Simulation summary

Formula	Symmetry	System	Method	Remark	ΔE<sub>f</sub> [eV/atom]	experiment
Mg<sub>2</sub>Al<sub>3</sub>GaTe<sub>8</sub>	C2, #5	-	PET-OMAD-S (machine-learned potential)	-	-0.50	-
IrCoCu2Al6	P-3m1	P-3m1 order with 0% unlike pairs	MACE-MPA-0 (machine-learned potential)	-	-0.48	-
Cu2GeAs2	I-42d	-	PBEsol+D3	-	0.13	-
GaTeS	P2<sub>1</sub>/c, #14	-	LDA	doubtful: it includes the strain energy of another functional's geometry	-0.48	-
ZrO<sub>2</sub>	C2/m, #12	-	PBEsol	-	-3.46	ZrO2 (baddeleyite, P21/c): formation enthalpy = -1097.5 kJ/mol, or -3.7915 eV/atom (298.15 K)
La<sub>2</sub>ScAlO<sub>6</sub>	C2/m, #12	-	r²SCAN	-	-3.71	-
Ti<sub>6</sub>NiPt	Pm-3, #200	-	LDA	-	-0.47	-
TiNbMo2O6	R3	-	PBEsol	doubtful	-2.20	-